Calculations on breaking of the Si-Si bond in Si(OH)3-SiH2PH2 by HF2⁻ in water (P-doped silicon modelled as a cluster) (3 additional explicit water molecules, 1 M etchant, associative mechanism) with ωB97M-V/SMD//B3LYP-D4 (remark: this method missed its lab check) yield an electronic energy ΔE of the product complex referenced to the free reactants of -174.9 kJ mol⁻¹. Calculations on the cleavage of the Si–Ge bond by aqueous HF2⁻ in the SiF3-Ge(GeH3)3 cluster model of SiGe (3 additional explicit water molecules, 1 M etchant, associative mechanism) with ωB97M-V/SMD//B3LYP-D4 (remark: this method missed its lab check) yield an electronic energy ΔE of the product complex referenced to the free reactants of -200.0 kJ mol⁻¹.